[LDA] tetragonal carbon dioxide (space group I-4m2): conduction-band effective mass = 1.15 m_e
[r2SCAN] orthorhombic Sn2ZrTiO6 (space group Pmm2) (remark: doubtful): conduction-band effective mass = 1.48 m_e
[r2SCAN] tin monoxide, isolated sheet, +4.8% uniaxial strain along a shortest lattice vector (remark: doubtful): conduction-band effective mass = 1.04 m_e
[rVV10] calcite-type cadmium carbonate, +4.5% biaxial strain in the (0001) plane: conduction-band effective mass = 0.49 m_e
[PBEsol] hexagonal Y3CF5 (space group P-62m): conduction-band effective mass = 0.59 m_e
[PBEsol] trigonal Na2CuCl3 (space group P-3m1): conduction-band effective mass = 0.36 m_e
[PBEsol] monoclinic SnGe3Te4 (space group Cm), -1.5% biaxial strain in the (001) plane (remark: doubtful: the gap is so narrow that the bands may be inverted): conduction-band effective mass = 0.24 m_e
[PBE] ScInGa2S6 (space group P-3m1): conduction-band effective mass = 0.18 m_e